compound & space group & case & method & remark & result \\
\hline
alpha-quartz SiO2 & P3221 & complex formed by Sn on the Si site and H in an interstitial position, charge 0, spin 1/2, about C1 symmetry, nucleus: O with 1 Si at 1.59 Å and 1 Sn at 1.94 Å, 1.94 Å from the atom with the most spin & r²SCAN on HSE06 geometries & in a test radical the isotropic part was over 25% off the all-electron value & isotropic ¹⁷O hyperfine coupling a -96.1 MHz; axial ¹⁷O hyperfine coupling b (A∥ = a + 2b) -18.6 MHz \\
aqueous cleavage of the Si-Si bond of Si(SiH3)(PH2)(OH)-SiH3 (a cluster model of silicon with phosphorus) by F⁻ & - & microsolvated by 3 extra waters, 1 mol/L etchant, associative route & ωB97M-V/SMD//B3LYP-D4 & this method missed its lab check & electronic energy of the reactant complex relative to the separated reactants -44.3 kJ/mol; electronic energy of the first transition state relative to the separated reactants (Si-F forms) -36.6 kJ/mol; electronic energy of the first intermediate relative to the separated reactants (adduct) -46.2 kJ/mol; electronic energy of the second transition state relative to the separated reactants (Si-Si breaks) 1.0 kJ/mol; electronic energy of the second intermediate relative to the separated reactants (with the bond broken and a new group on the center) -10.4 kJ/mol; electronic energy of the third transition state relative to the separated reactants (H transfer) -1.4 kJ/mol \\
a-InGaZnO4 at a low density of 5.53 g/cm³ & - & nearest metal to an H on metal at an O vacancy holding one H (charge +1) & r²SCAN ΔSCF & not checked against measurements; a learned potential made the glass; some sites aren't minima in HSE06; some sites include a lasting rearrangement of the glass & scatter (1σ) of the core-level In 3d binding-energy shift (over 6 sites where that is In) 0.24 eV \\
amorphous Al2O3 film surface with an areal OH density of 7.2/nm² & - & MoO2Cl2 adsorbed on a full inhibitor layer of chlorotrimethylsilane (bound by SiMe3Cl + H* → SiC3H9* + HCl; 2.7 per nm²), A = 1.11 nm² per cell & r²SCAN+rVV10 & one patch of a glass that a learned potential made; the slab has a lower form & shortest distance from the molecule's O to the surface's H 2.13 Å; shortest distance from the molecule's O to the surface's Al 2.09 Å; height of the precursor's Mo above the undisturbed layer's top heavy atom -0.9 Å; net Bader charge of the adsorbed molecule -0.03 e \\